AuGa2 in Fm-3m by vdW-DF-C09 → density of states within about 0.2 eV of the Fermi level 0.316 states/eV per atom, mean Fermi velocity 11.57 10⁵ m/s
rock-salt HfC in Fm-3m, at 4 GPa by DFT (PBEsol) → density of states within about 0.2 eV of the Fermi level 0.144 states/eV per atom, Drude plasma energy (mean over directions) 3.546 eV, resistivity times mean free path, ρλ (mean over directions) 27.05 10⁻¹⁶ Ω m²
AlP2 in No. 191 by DFT (PBEsol) → density of states within about 0.2 eV of the Fermi level 0.401 states/eV per atom, mean Fermi velocity 12.50 10⁵ m/s, Drude plasma energy (mean over directions) 11.41 eV, Drude plasma energy (in the basal plane) 12.23 eV, Drude plasma energy (along c) 9.561 eV, resistivity times mean free path, ρλ (mean over directions) 5.162 10⁻¹⁶ Ω m²
C15 Laves phase TaV2 by DFT (r2SCAN) → density of states within about 0.2 eV of the Fermi level 1.303 states/eV per atom, Drude plasma energy (mean over directions) 3.233 eV, resistivity times mean free path, ρλ (mean over directions) 8.677 10⁻¹⁶ Ω m²
TiHfCN in P3m1 by revTPSS → density of states within about 0.2 eV of the Fermi level 0.394 states/eV per atom, mean Fermi velocity 4.091 10⁵ m/s
CaIn2 in No. 194 by DFT-LDA → density of states within about 0.2 eV of the Fermi level 0.151 states/eV per atom
HfWAlC in No. 187 by revPBE → density of states within about 0.2 eV of the Fermi level 0.540 states/eV per atom
MoRu2Al in No. 225 by DFT (PBEsol) → density of states within about 0.2 eV of the Fermi level 0.906 states/eV per atom, mean Fermi velocity 2.546 10⁵ m/s, shear modulus (Hill average) 96.18 GPa, Young's modulus (Hill average) 257.4 GPa, elastic constant C11 358.5 GPa, elastic constant C12 218.2 GPa
rock-salt NbC in Fm-3m by DFT (PBEsol) → density of states within about 0.2 eV of the Fermi level 0.361 states/eV per atom, mean Fermi velocity 8.164 10⁵ m/s, Drude plasma energy (mean over directions) 7.558 eV, resistivity times mean free path, ρλ (mean over directions) 7.111 10⁻¹⁶ Ω m²
Ta2NbN3 in No. 187 by DFT (r2SCAN) → density of states within about 0.2 eV of the Fermi level 0.036 states/eV per atom
Hf2TiNbN4 in No. 119 by DFT (PBEsol) → density of states within about 0.2 eV of the Fermi level 0.408 states/eV per atom, shear modulus (Hill average) 168.4 GPa, Young's modulus (Hill average) 424.4 GPa, elastic constant C11 653.4 GPa, elastic constant C12 118.0 GPa, elastic constant C13 116.3 GPa
Mo in Im-3m by PW91 → density of states within about 0.2 eV of the Fermi level 0.626 states/eV per atom, mean Fermi velocity 7.977 10⁵ m/s